DFT results

Compound, Theory, Result
"aluminum fluoride (101̄4) [R3̄c]/tin dioxide (110) [P4₂/mnm], fit 3", r2SCAN+rVV10, work of separation W_sep 1.70 J/m2; shortest nearest-neighbor distance across the interface 1.84 Å; dipole potential step across the interface 1.84 eV
"Fm-3m Pt(100) on P63/mmc NiAs(10-11), fit 3", r2SCAN+rVV10, work of separation W_sep 3.42 J/m2; shortest nearest-neighbor distance across the interface 2.39 Å; contact potential 1.15 eV
strontium chloride (110) [Fm3̄m]/gallium arsenide (110) [F4̄3m], r2SCAN+rVV10, work of separation W_sep 0.316 J/m2; shortest nearest-neighbor distance across the interface 2.37 Å; dipole potential step across the interface -1.31 eV
magnesium cyanamide (011̄2) [R3̄m]/sodium fluoride (100) [Fm3̄m], r2SCAN+rVV10, work of separation W_sep 0.539 J/m2; shortest nearest-neighbor distance across the interface 2.10 Å; dipole potential step across the interface 1.88 eV